C10H8BrN3O2 [No. 2] was studied in r²SCAN+rVV10, where its DOS effective mass md* of the conduction band equals 11 m0, its effective density of states in the conduction band at 300 K equals 8.9e+20 cm⁻³, its E_CB2 − E_CB1 equals 0.01 eV, its hole effective mass equals 6.0 m0, its valence band DOS mass equals 8.9 m0 and its 300 K effective density of valence-band states NV equals 6.6e+20 cm⁻³.
Within r2SCAN, Lu6Ba4O13 [No. 45] is found to have a DOS effective mass md* of the conduction band of 0.51 m0, an effective density of states in the conduction band at 300 K of 9e+18 cm⁻³, an E_CB2 − E_CB1 of 0.92 eV, a hole effective mass of 1.2 m0, a valence band DOS mass of 2.2 m0 and a 300 K effective density of valence-band states NV of 8.3e+19 cm⁻³.
MnCu5F12 [No. 12] was studied in r²SCAN+U, where its DOS effective mass md* of the conduction band equals 2.6 m0, its effective density of states in the conduction band at 300 K equals 1.1e+20 cm⁻³, its energy of the next same-spin conduction band above the lowest conduction band equals 0.17 eV, its hole effective mass equals 2.5 m0, its valence band DOS mass equals 3.9 m0 and its 300 K effective density of valence-band states NV equals 1.9e+20 cm⁻³.
aluminium arsenate [No. 63] was studied in r2SCAN, where its DOS effective mass md* of the conduction band equals 0.42 m0, its effective density of states in the conduction band at 300 K equals 6.9e+18 cm⁻³, its E_CB2 − E_CB1 equals 1.76 eV, its hole effective mass equals 2.5 m0, its valence band DOS mass equals 6.7 m0 and its 300 K effective density of valence-band states NV equals 4.3e+20 cm⁻³.
CePaN2Te [I4mm] was studied in r2SCAN, where its DOS effective mass md* of the conduction band equals 0.56 m0, its effective density of states in the conduction band at 300 K equals 1.1e+19 cm⁻³, its energy of the next same-spin conduction band above the lowest conduction band equals 0.26 eV, its energy of the opposite-spin conduction band minimum above the CBM equals 0.10 eV, its hole effective mass equals 33 m0 and its valence band DOS mass equals 25 m0.
Within r²SCAN+rVV10, PaBaCs2Se4 [No. 10] is found to have a DOS effective mass md* of the conduction band of 2.9 m0, an effective density of states in the conduction band at 300 K of 1.2e+20 cm⁻³, an energy of the next same-spin conduction band above the lowest conduction band of 0.08 eV, a valence band DOS mass of 23 m0, a 300 K effective density of valence-band states NV of 2.7e+21 cm⁻³ and an energy separation to the next valence band of the same spin of 1.37 eV.
Within r²SCAN+rVV10, C8H6Br2O4 [No. 14] is found to have a DOS effective mass md* of the conduction band of 8.8 m0, an effective density of states in the conduction band at 300 K of 6.5e+20 cm⁻³, an E_CB2 − E_CB1 of 0.00 eV, a hole effective mass of 3.7 m0, a valence band DOS mass of 3.5 m0 and a 300 K effective density of valence-band states NV of 1.7e+20 cm⁻³.
Within r2SCAN, PuRb6O6 [No. 148] is found to have a DOS effective mass md* of the conduction band of 17 m0, an effective density of states in the conduction band at 300 K of 1.8e+21 cm⁻³, an energy of the next same-spin conduction band above the lowest conduction band of 0.00 eV, an energy of the opposite-spin conduction band minimum above the CBM of 0.37 eV, a valence band DOS mass of 15 m0 and a 300 K effective density of valence-band states NV of 1.4e+21 cm⁻³.